Computed values

Task: estimate the r2SCAN+rVV10 result for the band of the C-C stretch of CH bonded to two C (mixed with the bend of CH bonded to two C; the 2nd highest in wavenumber of 3 such; one mode per cell) at the reacting site after the step O-H* + SiPh(OMe)3 → O-SiPh(OMe)2* + MeOH on hydroxyl-terminated α-Al₂O₃(0001) (15.3 μ-OH/nm²) (1.4 nm² surface cell) (remark: such values missed their lab check in r2SCAN+rVV10; the product may have lower forms).
Answer: harmonic wavenumber 1325 cm^-1

Task: estimate the r2SCAN+rVV10 result for the etch step *NH + HI(g) → I (held as an anion, near the surface but with no covalent bond to it) + *NH-H (HI splitting its H-I bond) on AlN(101̄0) with coadsorbed NH₂ (one on each surface Al) and H (one on each surface N) (cell area 0.93 nm²) (remark: not checked against measurements; other bonds change too).
Answer: ΔE_rxn from isolated reactants to product -1.69 eV

Task: estimate the rev-vdW-DF2 result for cyclo[CH(SiI2)CHCHCHCH] adsorbed on Sc/Si-terminated ScSi(010) (axes c < a < b) (remark: this method missed its lab check; some starts fell apart, so it may be short-lived).
Answer: formation energy referenced to gas-phase HI, SiH₄, CH₄ and H₂ 1.60 eV

Q: What does r2SCAN+rVV10 give for a t-Hf₀.₅Zr₀.₅O₂ (001) slab in vacuum (P42/nmc, 4 cation layers) (2 O replaced (2 F for each) per 26 Å² surface cell per side, layer-by-layer Hf/Zr ordering, indices of the 3.6 × 3.6 × 5.2 Å bulk cell) (remark: not checked against measurements; the film left that phase as it relaxed, and what it became depends on the search)?
A: The avg. bond length of surface O (CN = 3) is 2.09 angstrom and the mean QTAIM charge of surface O with 3 nearest-neighbour cations is -1.32 e.

Q: What does PBEsol ΔSCF on r2SCAN+rVV10 geometries give for a C atom (in C4H10AlO; bonded to 3 H and C; one of 2 alike) of reacted AlMe2(OiPr) (split into C4H10AlO (on Ga and N) and CH3 (on Ga)) on clean GaN(101̄0) (adsorption density 1.01 nm⁻²) (remark: its lab check passed, but had no case like this; other products may be lower)?
A: The E_B(C 1s) (adsorbate-free surface E_vac = 0, calibrated to one experimental line) is 289.72 eV.

Q: What does LAK on r2SCAN geometries give for I-substituted SnO₂ (P42/mnm, O-site dopant fraction x = 3.12%, N_I = 1.7×10²¹ cm⁻³) (q = 0 dopants in a periodic supercell, undoped-host r2SCAN lattice parameters, site symmetry C_s, scalar-relativistic) (remark: not checked against measurements; the host is distorted throughout the cell; another form is close in energy, and other methods may prefer it)?
A: The Fermi energy measured from the bottom of the conduction band for rigid filling of the undoped host bands with as many electrons is 1.537 eV and the rigid-band DOS at E_F of the host at the same n-type carrier concentration is 2.3e+21 per eV per cm³.

Task: estimate the ωB97M-V//ωB97X-D3(BJ) result for the gas-phase dissociation Sn(hmds)(OH)⁺ → Sn(OH) + hmds⁺ (rearranged) (hmds: bis(trimethylsilyl)amido) (remark: not checked against measurements).
Answer: 0 K dissociation energy 1.28 eV

Task: estimate the HISS result for a Ga-site vacancy adjacent to O-site N in beta-Ga₂O₃ [#12] (Ga site: 4-fold O coordination, mean distance 1.84 Å, O site: 3-fold Ga coordination, mean distance 1.87 Å, net moment 1 μB (q = +1) and 2 μB (q = 0), metastable geometry for q = +1) (remark: it has rearranged away from the named sites; the same atoms are lower as another defect; one charge is never the lowest (negative U); one vibration describes it poorly; such values missed their lab check).
Answer: electron–phonon coupling strength (Huang–Rhys factor) in charge state +1, from the geometry of charge state 0 28, effective vibrational energy ħΩ of the charge +1 state along the +1/0 configuration coordinate 95 meV and effective vibrational energy ħΩ of the charge 0 state along the +1/0 configuration coordinate 51 meV

Q: What does r2SCAN give for an O atom (bonded to 3 Ga; 3.32 Å from the defect) at an O vacancy (charge 0; the missing O was bonded to 2 Ga and 2 Zn; nearest metals Zn at 1.6 Å, Zn at 1.6 Å, Ga at 1.9 Å, Ga at 2.5 Å and Ga at 3.5 Å) in amorphous Ga-Zn oxide (Ga:Zn = 2:1) (remark: such values missed their lab check; a learned potential made the glass)?
A: The ¹⁷O C_Q is 4.22 MHz and the quadrupolar asymmetry is 0.64.

Task: estimate the r2SCAN result for the defect pair of ruthenium and off-center oxygen, each replacing one nickel atom, in NiAl [#221] (CsCl structure, supercell of 108 lattice sites, interatomic distance 4.15 Å, site-to-site distance 4.05 Å, 1 shared host neighbour(s), O bonded to 4 Al and 1 Ni).
Answer: shortest O-Al interatomic distance 1.95 angstrom and displacement of O from the ideal lattice site 1.15 angstrom

Task: estimate the r2SCAN result for a Ga atom (bonded to 5 O; 3.42 Å from the defect) at interstitial H (charge -1; as H on metal; nearest metals Ga at 1.7 Å, Ga at 1.9 Å, In at 3.3 Å, Ga at 3.4 Å and Ga at 3.4 Å) in amorphous In-Ga oxide (In:Ga = 1:2) (remark: such values missed their lab check; a learned potential made the glass; usually not the lowest form at this charge).
Answer: ⁷¹Ga quadrupole coupling C_Q (eQV_zz/h) -24.9 MHz and quadrupolar asymmetry 0.27

Q: What does r2SCAN give for an In atom (bonded to 5 O at 2.12 to 2.19 Å) in In-Zn-O in the amorphous phase (In:Zn at. ratio 1:1) (no defects, quench #7) (remark: such values missed their lab check, which had only other elements; a learned potential made the glass)?
A: The C_Q(¹¹⁵In) is 177 MHz and the quadrupolar asymmetry is 0.45.